Calculated properties

Crystal; System; Method; Remark; Result
the reaction CH2C* → CHC* + H* on Si-terminated NiSi2(111); -; harmonic transition-state theory on RPBE//rev-vdW-DF2; -; "log10 of the forward rate constant in s⁻¹ (200 °C) 0.7; log10 of the forward rate constant in s⁻¹ (300 °C) 3.1; log10 of the forward rate constant in s⁻¹ (400 °C) 4.8; log10 of the backward rate constant in s⁻¹ (300 °C, per site at unit coverages) 7.6"
the reaction Al(CH3)2* + RuOF4* → Al(CH3)2F* + RuOF3* on Ru(0001); -; harmonic transition-state theory on RPBE//rev-vdW-DF2; "no saddle, as the path falls straight to the products; a reactant or product has no intact minimum; further bonds break past the saddle"; "log10 of the forward rate constant in s⁻¹ (200 °C, per site at unit coverages) 12.6; log10 of the forward rate constant in s⁻¹ (300 °C, per site at unit coverages) 12.6; log10 of the forward rate constant in s⁻¹ (400 °C, per site at unit coverages) 12.6"
elementary step *Al(CH3CH(CH2)CH3) + *H → *Al + *CH3CH(CH3)CH3 on the Al/Sc termination of Al3Sc(111); -; harmonic transition-state theory on optB88-vdW//rev-vdW-DF2; the same calculation in rev-vdW-DF2 missed its lab check on barriers; "log10 of the forward rate constant in s⁻¹ (200 °C, per site at unit coverages) -8.6; log10 of the forward rate constant in s⁻¹ (300 °C, per site at unit coverages) -4.8; log10 of the forward rate constant in s⁻¹ (400 °C, per site at unit coverages) -2.2; log10 of the backward rate constant in s⁻¹ (300 °C, per site at unit coverages) -3.7"
the reaction CHCHCHCHCH* + O* → CHCHCHCHC* + OH* on Rh(111); -; harmonic transition-state theory on rev-vdW-DF2; this method missed its lab check on barriers; "log10 of the forward rate constant in s⁻¹ (200 °C, per site at unit coverages) 0.9; log10 of the forward rate constant in s⁻¹ (300 °C, per site at unit coverages) 3.1; log10 of the forward rate constant in s⁻¹ (400 °C, per site at unit coverages) 4.6; log10 of the backward rate constant in s⁻¹ (300 °C, per site at unit coverages) 3.1"
the reaction AlCl2I* → AlCl2* + I* on Al-terminated Al3Ta(110); -; harmonic transition-state theory on RPBE//rev-vdW-DF2; -; "log10 of the forward rate constant in s⁻¹ (200 °C) 9.3; log10 of the forward rate constant in s⁻¹ (300 °C) 9.9; log10 of the forward rate constant in s⁻¹ (400 °C) 10.4; log10 of the backward rate constant in s⁻¹ (300 °C, per site at unit coverages) 11.1; log10 of the reaction probability per collision from the gas (300 °C) 0.0"
SiH2Cl2* dissociation into SiH2Cl* and Cl* on Si-terminated NbSi2(10-12) with 5.2 preadsorbed I atoms per nm²; 1.53 nm² of surface per periodic cell; harmonic transition-state theory on optB88-vdW//rev-vdW-DF2; "the same calculation in rev-vdW-DF2 missed its lab check on clean surfaces' barriers; the surface itself rearranges"; "log10 of the forward rate constant in s⁻¹ (200 °C) -1.1; log10 of the forward rate constant in s⁻¹ (300 °C) 1.1; log10 of the forward rate constant in s⁻¹ (400 °C) 2.6; log10 of the backward rate constant in s⁻¹ (300 °C, per site at unit coverages) -3.7; log10 of the reaction probability per collision from the gas (300 °C, if the layer doesn't block it) -9.5"
reaction Ti(cyclo[CCHCHCHCH])(N(CH3)2)3* → Ti(N(CH3)2)3* + cyclo[CCHCHCHCH]* on Si-terminated C54-TiSi2(111); -; harmonic transition-state theory on rev-vdW-DF2; "this method missed its lab check on barriers; the surface itself rearranges; DFT didn't follow the whole path"; "log10 of the forward rate constant in s⁻¹ (200 °C) 4.4; log10 of the forward rate constant in s⁻¹ (300 °C) 5.8; log10 of the forward rate constant in s⁻¹ (400 °C) 6.7; log10 of the backward rate constant in s⁻¹ (300 °C, per site at unit coverages) 4.4"
the reaction Rh(CH3CH(CH2)CH3)(CO)2* → Rh(CH3C(CH2)CH3)(CO)2* + H* on Al/Rh-terminated RhAl(110); -; harmonic transition-state theory on rev-vdW-DF2; "this method missed its lab check on barriers; the barrier may be too low, as DFT didn't follow the whole path"; "log10 of the forward rate constant in s⁻¹ (200 °C) 11.0; log10 of the forward rate constant in s⁻¹ (300 °C) 11.4; log10 of the forward rate constant in s⁻¹ (400 °C) 11.7; log10 of the backward rate constant in s⁻¹ (300 °C, per site at unit coverages) 2.9"
surface step Ir(CH3NC(CH3)NCH2)(CO)2* → Ir(CO)2* + CH3NC(CH3)NCH2* on the Ir(111) surface; -; harmonic transition-state theory on rev-vdW-DF2; this method missed its lab check on barriers; "log10 of the forward rate constant in s⁻¹ (200 °C) 9.3; log10 of the forward rate constant in s⁻¹ (300 °C) 9.9; log10 of the forward rate constant in s⁻¹ (400 °C) 10.2; log10 of the backward rate constant in s⁻¹ (300 °C, per site at unit coverages) 7.4"
reaction Al(CH3CH(CH2)CH3)(CH2CHCH2)* → Al(CH3CH(CH2)CH3)* + CH2CHCH2* on Al/Ni-terminated NiAl(110); -; harmonic transition-state theory on rev-vdW-DF2; "this method missed its lab check on barriers; no saddle was found on the path"; "log10 of the forward rate constant in s⁻¹ (200 °C) 9.8; log10 of the forward rate constant in s⁻¹ (300 °C) 10.3; log10 of the forward rate constant in s⁻¹ (400 °C) 10.8; log10 of the backward rate constant in s⁻¹ (300 °C, per site at unit coverages) 11.0"
NCCHO(a) → HCO(a) + CN(a) on the copper (111) surface; -; harmonic transition-state theory on rev-vdW-DF2; this method missed its lab check on barriers; "log10 of the forward rate constant in s⁻¹ (200 °C) 4.9; log10 of the forward rate constant in s⁻¹ (300 °C) 6.3; log10 of the forward rate constant in s⁻¹ (400 °C) 7.3; log10 of the backward rate constant in s⁻¹ (300 °C, per site at unit coverages) 5.8; log10 of the reaction probability per collision from the gas (300 °C) -4.7"
H atom transfer from adsorbed SiH2F2 to the Si-terminated CoSi2(111) surface, leaving SiHF2*; -; harmonic transition-state theory on optB88-vdW//rev-vdW-DF2; "the same calculation in rev-vdW-DF2 missed its lab check on barriers; the saddle is mainly another motion than the bond's breaking"; "log10 of the forward rate constant in s⁻¹ (200 °C) 7.6; log10 of the forward rate constant in s⁻¹ (300 °C) 8.3; log10 of the forward rate constant in s⁻¹ (400 °C) 8.9; log10 of the backward rate constant in s⁻¹ (300 °C, per site at unit coverages) 2.1; log10 of the reaction probability per collision from the gas (300 °C) -4.6"